Calculated properties

[DFT (r2SCAN)] Mg2Cd3Se2Te3 [Cm], neutral Li interstitial, 30-atom cell, from the pure elements (remark: doubtful): formation energy = 0.4 eV
[PET-OMat-S (machine-learned potential)] Sc4InAl2N7 [Cm], neutral In-on-Sc antisite (site 1 of 4), 42-atom cell, from the pure elements: formation energy = 4.8 eV
[MS-B86bl] SnPtS3Te [Cm], neutral tellurium antisite on the tin site (TeSn) (site 2 of 2), 24-atom cell, from the pure elements (remark: doubtful: it includes the strain energy of another functional's geometry): formation energy = 1.6 eV
[hybrid DFT (HSE06)] TiCu6GeSe8 [I-4m2], neutral selenium vacancy (VSe) (next to 3 Cu and 1 Ti), 32-atom cell, from the pure elements (remark: doubtful: it includes the strain energy of another functional's geometry): formation energy = 1.5 eV
[DFT (LDA)] Hg2NbF6 [P-31m], neutral niobium antisite on the mercury site (NbHg), 27-atom cell, from the pure elements (remark: doubtful: it includes the strain energy of another functional's geometry): formation energy = 2.6 eV
[DFT (LDA)] Ge2Sb4SeTe7 [Pm], neutral antimony antisite on the germanium site (SbGe) (site 1 of 2), 28-atom cell, from the pure elements (remark: doubtful: it includes the strain energy of another functional's geometry): formation energy = 0.3 eV
[SevenNet-l3i5 (machine-learned potential)] HfRu3C [Pm-3m], neutral hafnium antisite on the ruthenium site (HfRu), 40-atom cell, from the pure elements: formation energy = 0.4 eV
[vdW-DF-cx] Li3SbNi2O6 [C2/m], neutral lithium interstitial (Li_i), 36-atom cell, from the pure elements (remark: doubtful: it includes the strain energy of another functional's geometry): formation energy = 0.6 eV
[PET-MAD-S 1.6 (machine-learned potential)] Hg4SSe2Te [I-42m], neutral sulfur vacancy (VS), 32-atom cell, from the pure elements: formation energy = 1.9 eV
[DFT (LDA)] LaPSe [Pnma], neutral selenium vacancy (VSe), 24-atom cell, from the pure elements (remark: doubtful: it includes the strain energy of another functional's geometry): formation energy = 3.0 eV
[PET-OMat-S (machine-learned potential)] In3Al5P8 [R3m], neutral aluminum interstitial (Al_i), 48-atom cell, from the pure elements: formation energy = 2.5 eV
[r2SCAN+rVV10] Sn4AsTe2S [P2/m], neutral Sn interstitial, 32-atom cell, from the pure elements: formation energy = 1.6 eV
[r2SCAN+SOC] Ca5Cu2In [Fmmm], neutral indium vacancy (VIn), 32-atom cell, from the pure elements (remark: doubtful: it includes the strain energy of another functional's geometry): formation energy = 2.0 eV
[DFT (PBEsol)] AcCN2F [P21/m], neutral fluorine vacancy (VF), 40-atom cell, from the pure elements: formation energy = 6.1 eV
[OFR2] Y6As2Sb3Bi [P-1], neutral yttrium vacancy (VY) (next to 2 As, 1 Bi and 3 Sb), 36-atom cell, from the pure elements (remark: doubtful: it includes the strain energy of another functional's geometry): formation energy = 5.2 eV
[DFT (PBEsol)] GeSi5 [C2], neutral silicon vacancy (VSi) (site 5 of 6), 48-atom cell, Ge-rich: formation energy = 3.2 eV
[DFT (r2SCAN)] LaAg8Zn4 [C2/m], neutral silver interstitial (Ag_i), 26-atom cell, from the pure elements: formation energy = 1.9 eV
[hybrid DFT (HSE06)] Sc2AsSe [P4/mmm], neutral selenium antisite on the scandium site (SeSc) (next to 4 As and 2 Se), 32-atom cell, from the pure elements (remark: doubtful: it includes the strain energy of another functional's geometry): formation energy = 5.7 eV
[DFT (PBEsol)] La5Sn2O12 [C2/m], neutral tin vacancy (VSn), 38-atom cell, from the pure elements: formation energy = 9.5 eV
[hybrid DFT (HSE06)] HfZr3N4 [P-6m2], neutral hafnium antisite on the zirconium site (HfZr) (site 2 of 2), 32-atom cell, from the pure elements (remark: doubtful: it includes the strain energy of another functional's geometry): formation energy = 0.1 eV
[MACE-MPA-0 (machine-learned potential)] Ba3ScNb2O9 [P-3m1], neutral O vacancy (next to 1 Nb and 1 Sc), 30-atom cell, from the pure elements: formation energy = 6.3 eV
[MACE-MPA-0 (machine-learned potential)] Cd6HgS6Se [R3m], neutral cadmium vacancy (VCd) (site 4 of 6), 42-atom cell, from the pure elements: formation energy = 2.9 eV
[DFT (PBEsol)] TaAl2 [Pnma], neutral interstitial oxygen (O_i), 24-atom cell, Ta-rich: formation energy = -2.2 eV
[r2SCAN+SOC] Ba7Ca [Fm-3m], neutral barium vacancy (VBa) (next to 10 Ba and 2 Ca), 32-atom cell, Ba-rich (remark: doubtful: it includes the strain energy of another functional's geometry): formation energy = 1.0 eV